Calculations on a Ga atom (bonded to 4 O; to 5 O without the defect; 3.63 Å from the defect) at an O vacancy holding one H (charge +1; as H on metal; the missing O was bonded to 3 Ga and 1 Zn; nearest metals Ga at 1.7 Å, Ga at 2.1 Å, Ga at 2.3 Å, Zn at 2.8 Å and Ga at 3.5 Å) in amorphous Ga-Zn oxide (Ga:Zn = 5:1) with HSE06 on r²SCAN geometries (remark: such values missed their lab check; a learned potential made the glass) yield a quadrupole coupling C_Q of ⁷¹Ga of -24.7 MHz.
Calculations on a Ga atom (bonded to 4 O; 3.48 Å from the defect) at interstitial H (charge -1; as H on metal; nearest metals Zn at 1.7 Å, Zn at 1.8 Å, Zn at 1.9 Å, Ga at 3.5 Å and In at 3.5 Å) in amorphous oxide with a metal composition of In:Ga:Zn = 2:1:3 with HSE06 on r²SCAN geometries (remark: such values missed their lab check; a learned potential made the glass; usually not the lowest form at this charge; includes a lasting rearrangement of the glass) yield a quadrupole coupling C_Q of ⁷¹Ga of 16.3 MHz.
Calculations on a Ga atom (bonded to 5 O; 3.39 Å from the defect) at an O vacancy holding one H (charge +1; as H on metal; the missing O was bonded to 1 In and 2 Ga; nearest metals Ga at 2.1 Å, In at 2.5 Å, Ga at 2.6 Å, Ga at 3.2 Å and Ga at 3.4 Å) in amorphous oxide with a metal composition of In:Ga:Zn = 1:4:1 with LAK on r²SCAN geometries (remark: such values missed their lab check; a learned potential made the glass) yield a quadrupole coupling C_Q of ⁷¹Ga of 2.9 MHz.
Calculations on a Ga atom (bonded to 4 O; 3.65 Å from the defect) at interstitial H (charge +1; as a hydroxyl; nearest metals In at 2.6 Å, Ga at 2.6 Å, In at 2.7 Å, In at 2.8 Å and In at 3.5 Å) in amorphous indium gallium oxide with an atomic In:Ga ratio of 2:1 with HSE06 on r²SCAN geometries (remark: such values missed their lab check; a learned potential made the glass) yield a quadrupole coupling C_Q of ⁷¹Ga of -17.7 MHz.
Calculations on a Ga atom (neighbours O at 1.82, 1.83 and 1.93 Å; H at 1.63 Å; nearest metal Ga at 3.05 Å; 1.63 Å from the defect) at an O vacancy holding one H (charge +1; as H on metal; the missing O was bonded to 1 Ga and 2 Zn; nearest metals Ga at 1.7 Å, Zn at 2.0 Å, Zn at 2.2 Å, Zn at 2.9 Å and Zn at 3.8 Å) in amorphous Ga-Zn oxide (Ga:Zn = 1:1) with r²SCAN (remark: such values missed their lab check; a learned potential made the glass) yield a quadrupole coupling C_Q of ⁷¹Ga of 15.4 MHz and a field-gradient asymmetry η of 0.59.
With LAK on r²SCAN geometries, we obtain for a Ga atom (bonded to 4 O at 1.83 to 1.94 Å) in amorphous oxide with a metal composition of In:Ga:Zn = 1:3:2 (defect-free, quenched sample 8) (remark: such values missed their lab check; a learned potential made the glass) a quadrupole coupling C_Q of ⁷¹Ga of -26.7 MHz.
Calculations on a Ga atom (bonded to 4 O; 3.92 Å from the defect) at an O vacancy holding two H (charge +2; as one H on metal and a hydroxyl; the missing O was bonded to 1 In and 2 Ga; nearest metals Ga at 1.8 Å, Ga at 1.9 Å, In at 2.3 Å, Ga at 3.1 Å and Ga at 3.3 Å) in amorphous indium gallium oxide with an atomic In:Ga ratio of 1:5 with LAK on r²SCAN geometries (remark: such values missed their lab check; a learned potential made the glass) yield a quadrupole coupling C_Q of ⁷¹Ga of 7.4 MHz.
Calculations on a Ga atom (bonded to 4 O at 1.79 to 1.88 Å) in amorphous Ga2O3 (defect-free, quenched sample 5) with r²SCAN with semicore states (remark: such values missed their lab check; a learned potential made the glass; the sign means little, as η is near 1) yield a quadrupole coupling C_Q of ⁷¹Ga of -23.2 MHz.
Calculations on a Ga atom (bonded to 4 O at 1.84 to 1.91 Å) in amorphous oxide with a metal composition of In:Ga:Zn = 2:3:1 (defect-free, quenched sample 8) with r²SCAN with semicore states (remark: such values missed their lab check; a learned potential made the glass) yield a quadrupole coupling C_Q of ⁷¹Ga of 12.7 MHz.
Calculations on a Ga atom (bonded to 4 O; 3.36 Å from the defect) at an O vacancy holding one H (charge +1; as H on metal; the missing O was bonded to 2 Ga and 1 Zn; nearest metals Ga at 2.1 Å, Zn at 2.4 Å, Ga at 2.5 Å, Ga at 2.6 Å and Zn at 3.2 Å) in amorphous Ga-Zn oxide (Ga:Zn = 2:1) with HSE06 on r²SCAN geometries (remark: such values missed their lab check; a learned potential made the glass) yield a quadrupole coupling C_Q of ⁷¹Ga of -14.9 MHz.
Calculations on a Ga atom (bonded to 4 O; 3.67 Å from the defect) at interstitial H (charge -1; as H on metal; nearest metals Ga at 1.6 Å, In at 2.5 Å, Ga at 2.7 Å, Ga at 2.8 Å and In at 3.5 Å) in amorphous indium gallium oxide with an atomic In:Ga ratio of 1:2 with LAK on r²SCAN geometries (remark: such values missed their lab check; a learned potential made the glass; usually not the lowest form at this charge; includes a lasting rearrangement of the glass) yield a quadrupole coupling C_Q of ⁷¹Ga of 13.3 MHz.
With r²SCAN, we obtain for a Ga atom (bonded to 4 O; 3.27 Å from the defect) at an O vacancy with one H 4.4 Å away (charge +1; as H on metal; the missing O was bonded to 2 Ga and 1 Zn; the metals nearest to the vacant site are Ga at 1.8 Å, Ga at 2.0 Å, Zn at 2.7 Å, Zn at 2.9 Å and Zn at 3.2 Å) in non-crystalline InGaZnO4 formed by cooling at 3 kelvin per picosecond (remark: such values missed their lab check; a learned potential made the glass) a quadrupole coupling C_Q of ⁷¹Ga of 14.7 MHz and a field-gradient asymmetry η of 0.87.